Computed values

Within PBEsol+U, O incorporated on the Cl sublattice (OCl) (site 3 of 3) in tetragonal Rb3Mn2Cl7 (space group I4/mmm) (7.14% O) is found to have a total spin magnetic moment of the cell of 19 Bohr magnetons and a max. atomic spin moment m_s of 4.598 Bohr magnetons.
Within revPBE, the monoclinic TcO2(010) surface (space group P2_1/c) (9.5 Å film) is found to have a surface formation energy of 1.3 J/m2.